1. amorphous Hf₀.₆Al₀.₄O₁.₃₁N₀.₃₃/4H-SiC: dielectric-dependent PBE0 (remark: a learned potential made the glass) computed forbidden gap width of the dielectric 5.065 eV
2. amorphous TaYO4 on monolayer WSe2: dielectric-dependent PBE0 (remark: a learned potential made the glass; this method failed its lab check) computed forbidden gap width of the dielectric 5.933 eV
3. amorphous P0.8Al0.2O2.3 on GaN: dielectric-dependent PBE0 (remark: a learned potential made the glass) computed forbidden gap width of the dielectric 9.455 eV
4. amorphous Tb₀.₈B₀.₂O₁.₅/4H-SiC: dielectric-dependent PBE0 (remark: a learned potential made the glass; 4f levels left out) computed forbidden gap width of the dielectric 5.891 eV
5. amorphous Al0.8Ta0.2O1.7 on GaN: dielectric-dependent PBE0 (remark: a learned potential made the glass) computed forbidden gap width of the dielectric 7.099 eV
6. amorphous Ti0.6Al0.4O1.8 on Ge: dielectric-dependent PBE0 (remark: a learned potential made the glass; this method failed its lab check) computed forbidden gap width of the dielectric 5.346 eV
7. amorphous Ga₀.₈Ta₀.₂O₁.₇/indium arsenide: dielectric-dependent PBE0 (remark: a learned potential made the glass; this method failed its lab check) computed forbidden gap width of the dielectric 5.478 eV
8. amorphous B₀.₇La₀.₃O₁.₅/single-layer tungsten diselenide: dielectric-dependent PBE0 (remark: a learned potential made the glass; this method failed its lab check) computed forbidden gap width of the dielectric 7.595 eV
9. amorphous Ba₀.₆Hf₀.₄O₁.₄/4H-SiC: dielectric-dependent PBE0 (remark: a learned potential made the glass) computed forbidden gap width of the dielectric 5.235 eV
10. amorphous Hf₀.₆Ca₀.₄O₁.₃₇N₀.₁₅/4H-SiC: dielectric-dependent PBE0 (remark: a learned potential made the glass) computed forbidden gap width of the dielectric 5.235 eV
11. amorphous Si₀.₇Ta₀.₃O₁.₈₄N₀.₂/4H-SiC: dielectric-dependent PBE0 (remark: a learned potential made the glass) computed forbidden gap width of the dielectric 6.568 eV
12. amorphous B₀.₉Al₀.₁O₁.₅/single-layer molybdenum disulfide: dielectric-dependent PBE0 (remark: a learned potential made the glass; this method failed its lab check) computed forbidden gap width of the dielectric 10.032 eV
13. amorphous Ga₀.₆Ti₀.₄O₁.₇/4H-SiC: dielectric-dependent PBE0 (remark: a learned potential made the glass) computed forbidden gap width of the dielectric 5.566 eV
14. amorphous Al₀.₅Hf₀.₅O₁.₂₇N₀.₃₂/gallium nitride: dielectric-dependent PBE0 (remark: a learned potential made the glass) computed forbidden gap width of the dielectric 5.513 eV
15. amorphous Ga₀.₇Al₀.₃O₁.₀₉N₀.₂₇/gallium nitride: dielectric-dependent PBE0 (remark: a learned potential made the glass) computed forbidden gap width of the dielectric 4.340 eV
16. amorphous P₀.₉Ta₀.₁O₂.₅/indium phosphide: dielectric-dependent PBE0 (remark: a learned potential made the glass; this method failed its lab check) computed forbidden gap width of the dielectric 8.407 eV